When Rb3GeOS2 in C2/m, monoclinic is calculated with the Bethe-Salpeter equation (on r2SCAN's bands), the S_1 exciton binding energy (BSE) is 0.713 eV, the energy separation from S_1 to the first bright excitonic state is 0.000 meV, the energy of the first non-dark singlet exciton relative to the lowest singlet is 0.000 meV, the total oscillator strength of the lowest bright exciton is 1.35 per nm³, the oscillator strength of the first bright exciton along its strongest polarization direction is 4.1 per nm³ and the E(S_1) − E(T_1) is 457.7 meV.
We ran the Bethe-Salpeter equation (on r2SCAN's bands) on orthorhombic SiS2 in Ibam and found that its S_1 exciton binding energy (BSE) is 0.938 eV, its energy separation from S_1 to the first bright excitonic state is 684 meV and its E(S_1) − E(T_1) is 224.9 meV.
When ordered Na0.5Li1.5S in Pmn2_1, orthorhombic is calculated with the Bethe-Salpeter equation (on r2SCAN's bands), the S_1 exciton binding energy (BSE) is 0.362 eV, the energy separation from S_1 to the first bright excitonic state is 0.000 meV and the energy of the first non-dark singlet exciton relative to the lowest singlet is 0.000 meV.
When lithium metaborate in Cmc2_1, orthorhombic (gap: G0W0) is calculated with the Bethe-Salpeter equation (on r2SCAN's bands), the S_1 exciton binding energy (BSE) is 1.104 eV, the energy separation from S_1 to the first bright excitonic state is 44 meV, the total oscillator strength of the lowest bright exciton is 2.56 per nm³, the oscillator strength of the first bright exciton along its strongest polarization direction is 7.7 per nm³ and the E(S_1) − E(T_1) is 30.8 meV.
We ran the Bethe-Salpeter equation (on r2SCAN's bands) on sodium bisulfide in P2_1/m, monoclinic and found that its S_1 exciton binding energy (BSE) is 0.719 eV and its E(S_1) − E(T_1) is 685.5 meV.
When ordered Rb0.5Na0.5F in P4/nmm, tetragonal is calculated with the Bethe-Salpeter equation (on r2SCAN's bands), the S_1 exciton binding energy (BSE) is 1.689 eV, the energy separation from S_1 to the first bright excitonic state is 0.000 meV, the total oscillator strength of the lowest bright exciton is 3.78 per nm³, the oscillator strength of the first bright exciton along its strongest polarization direction is 5.7 per nm³ and the E(S_1) − E(T_1) is 212.9 meV.
When Sb2O2ClF in Cm is calculated with the Bethe-Salpeter equation (on r2SCAN's bands), the S_1 exciton binding energy (BSE) is 0.423 eV, the energy separation from S_1 to the first bright excitonic state is 0.000 meV and the E(S_1) − E(T_1) is 778.6 meV.
When NaScO2 in Fd-3m (gap: G0W0) is calculated with the Bethe-Salpeter equation (on r2SCAN's bands), the S_1 exciton binding energy (BSE) is 0.805 eV, the energy separation from S_1 to the first bright excitonic state is 441 meV, the energy of the first non-dark singlet exciton relative to the lowest singlet is 31 meV, the total oscillator strength of the lowest bright exciton is 6.61 per nm³, the oscillator strength of the first bright exciton along its strongest polarization direction is 6.6 per nm³ and the E(S_1) − E(T_1) is 50.8 meV.
When boron oxyfluoride in Pmn2_1, orthorhombic (gap: G0W0) is calculated with the Bethe-Salpeter equation (on r2SCAN's bands), the S_1 exciton binding energy (BSE) is 1.919 eV, the energy separation from S_1 to the first bright excitonic state is 0.000 meV, the energy of the first non-dark singlet exciton relative to the lowest singlet is 0.000 meV, the total oscillator strength of the lowest bright exciton is 0.19 per nm³, the oscillator strength of the first bright exciton along its strongest polarization direction is 0.6 per nm³ and the E(S_1) − E(T_1) is 344.6 meV.
We ran the Bethe-Salpeter equation (on r2SCAN's bands) on Ti2O3F2 in Cm and found that its S_1 exciton binding energy (BSE) is 0.729 eV and its E(S_1) − E(T_1) is 381.6 meV.
When RbCaHF2 in P4/mmm, tetragonal is calculated with the Bethe-Salpeter equation (on r2SCAN's bands), the S_1 exciton binding energy (BSE) is 1.789 eV, the energy separation from S_1 to the first bright excitonic state is 0.000 meV, the energy of the first non-dark singlet exciton relative to the lowest singlet is 0.000 meV, the total oscillator strength of the lowest bright exciton is 5.42 per nm³, the oscillator strength of the first bright exciton along its strongest polarization direction is 8.1 per nm³ and the E(S_1) − E(T_1) is 756.4 meV.
When CuGaI4 in I-4, tetragonal is calculated with the Bethe-Salpeter equation (on r2SCAN's bands), the S_1 exciton binding energy (BSE) is 0.429 eV and the E(S_1) − E(T_1) is 88.9 meV.
We ran the Bethe-Salpeter equation (on r2SCAN's bands) on Li3AgCr2O8 in P-4, tetragonal and found that its S_1 exciton binding energy (BSE) is 1.730 eV, its energy separation from S_1 to the first bright excitonic state is 287 meV, its total oscillator strength of the lowest bright exciton is 0.73 per nm³, its oscillator strength of the first bright exciton along its strongest polarization direction is 1.1 per nm³ and its E(S_1) − E(T_1) is 256.1 meV.
We ran the Bethe-Salpeter equation (on r2SCAN's bands) on Hg2Zn2(SO4)3 in R-3c, rhombohedral and found that its S_1 exciton binding energy (BSE) is 1.169 eV, its energy separation from S_1 to the first bright excitonic state is 0.000 meV, its energy of the first non-dark singlet exciton relative to the lowest singlet is 0.000 meV, its total oscillator strength of the lowest bright exciton is 2.83 per nm³, its oscillator strength of the first bright exciton along its strongest polarization direction is 8.5 per nm³ and its E(S_1) − E(T_1) is 997.0 meV.
We ran the Bethe-Salpeter equation (on r2SCAN's bands) on NaCoP2S6 in P312, trigonal and found that its S_1 exciton binding energy (BSE) is 0.313 eV, its energy of the first non-dark singlet exciton relative to the lowest singlet is 0.000 meV and its E(S_1) − E(T_1) is 335.1 meV.
We ran the Bethe-Salpeter equation (on r2SCAN's bands) on strontia in P6_3/mmc, hexagonal and found that its S_1 exciton binding energy (BSE) is 0.574 eV, its energy separation from S_1 to the first bright excitonic state is 0.000 meV, its energy of the first non-dark singlet exciton relative to the lowest singlet is 0.000 meV, its total oscillator strength of the lowest bright exciton is 2.15 per nm³, its oscillator strength of the first bright exciton along its strongest polarization direction is 3.2 per nm³ and its E(S_1) − E(T_1) is 59.0 meV.
When sodium metaborate in I-42d, tetragonal (gap: G0W0) is calculated with the Bethe-Salpeter equation (on r2SCAN's bands), the S_1 exciton binding energy (BSE) is 1.002 eV, the energy separation from S_1 to the first bright excitonic state is 0.000 meV, the total oscillator strength of the lowest bright exciton is 0.18 per nm³, the oscillator strength of the first bright exciton along its strongest polarization direction is 0.3 per nm³ and the E(S_1) − E(T_1) is 170.0 meV.
We ran the Bethe-Salpeter equation (on r2SCAN's bands) on Cs2Cu2GeS4 in C222, orthorhombic and found that its S_1 exciton binding energy (BSE) is 0.290 eV, its energy separation from S_1 to the first bright excitonic state is 0.000 meV, its total oscillator strength of the lowest bright exciton is 0.31 per nm³ and its oscillator strength of the first bright exciton along its strongest polarization direction is 0.9 per nm³.
We ran the Bethe-Salpeter equation (on r2SCAN's bands) on boron thiophosphate in I222, orthorhombic and found that its S_1 exciton binding energy (BSE) is 0.791 eV and its E(S_1) − E(T_1) is 244.4 meV.
When CuNbCl6 in P1, triclinic is calculated with the Bethe-Salpeter equation (on r2SCAN's bands), the S_1 exciton binding energy (BSE) is 0.498 eV, the energy separation from S_1 to the first bright excitonic state is 0.000 meV, the total oscillator strength of the lowest bright exciton is 0.78 per nm³ and the E(S_1) − E(T_1) is 113.4 meV.
When calcium nitride chloride in R-3m, rhombohedral is calculated with the Bethe-Salpeter equation (on r2SCAN's bands), the S_1 exciton binding energy (BSE) is 0.608 eV, the energy separation from S_1 to the first bright excitonic state is 53 meV, the total oscillator strength of the lowest bright exciton is 1.37 per nm³ and the oscillator strength of the first bright exciton along its strongest polarization direction is 2.1 per nm³.
When Mg7HgTa4O18 in P3 (gap: G0W0) is calculated with the Bethe-Salpeter equation (on r2SCAN's bands), the S_1 exciton binding energy (BSE) is 1.007 eV, the energy separation from S_1 to the first bright excitonic state is 0.000 meV, the energy of the first non-dark singlet exciton relative to the lowest singlet is 0.000 meV, the total oscillator strength of the lowest bright exciton is 0.50 per nm³, the oscillator strength of the first bright exciton along its strongest polarization direction is 0.8 per nm³ and the E(S_1) − E(T_1) is 312.2 meV.
When Hg2HfCl6 in P312 is calculated with the Bethe-Salpeter equation (on r2SCAN's bands), the S_1 exciton binding energy (BSE) is 0.595 eV, the energy separation from S_1 to the first bright excitonic state is 0.000 meV, the total oscillator strength of the lowest bright exciton is 3.94 per nm³, the oscillator strength of the first bright exciton along its strongest polarization direction is 11.8 per nm³ and the E(S_1) − E(T_1) is 546.7 meV.
When Be4Si2O7(OH)2 in Cmc2_1, orthorhombic (gap: G0W0) is calculated with the Bethe-Salpeter equation (on r2SCAN's bands), the S_1 exciton binding energy (BSE) is 0.990 eV, the energy separation from S_1 to the first bright excitonic state is 0.000 meV, the energy of the first non-dark singlet exciton relative to the lowest singlet is 0.000 meV and the E(S_1) − E(T_1) is 293.8 meV.